[GGA-PBEsol] RbAuSeTe2 (space group C2/c): energy of formation = -0.4 eV per atom
[BEEF-vdW] Sn3Se4Te2 (space group P-3m1, no. 164): density of states within about 0.2 eV of the Fermi level = 0.254 states/eV per atom
[HSE] ScBiSe (space group I4/mmm, no. 139) (remark: without LO-TO splitting): top optical phonon = 226 cm⁻¹
[GGA-PBEsol] PdNiSn (space group P42/mmc): lowest optical phonon at the zone centre (negative if imaginary) = -42.78 cm⁻¹
[HSE06+BSE] BaTa2O6 (space group C2/m, no. 12): binding energy of the lowest direct exciton = 1.031 eV, refractive index at 589 nm with excitons = 2.035
[SCAN+rVV10] LiZrRuBi (space group F-43m, no. 216): theoretical smallest direct gap = 1.299 eV
[r²SCAN] ZrTaFeAl3 (space group R3m, no. 160): density of states within about 0.2 eV of the Fermi level = 0.547 states/eV per atom, spin polarisation near the Fermi level = -11.51 %, largest spin moment on one atom = 2.536 μB
[LDA] ordered Ge0.5Si2.5C (space group P3m1, no. 156): theoretical band gap = 0.0 eV
[rVV10] Y2GeBr2 (space group C2/m): highest zone-centre vibration of the computed cell = 216.4 cm⁻¹
[HSE] MgCo (space group P4/mmm): theoretical band gap = 0.0 eV
[r²SCAN] tetragonal KHF2: energy of formation = -2.4 eV per atom [experimental value: formation enthalpy = -219.98 kcal/mol (298 K)]
[HSE] ordered Ga0.5Al0.5BP2 (space group Amm2, no. 38): theoretical smallest direct gap = 1.519 eV